DFT results

Task: estimate the LDA result for the (001) surface of Ni (space group Fm-3m) (10.5 Å film).
Answer: density of states within about 0.2 eV of the Fermi energy 1.812 states/eV per atom, spin polarization near the Fermi level -79.08 % and maximum atom-resolved spin moment 0.729 μ_B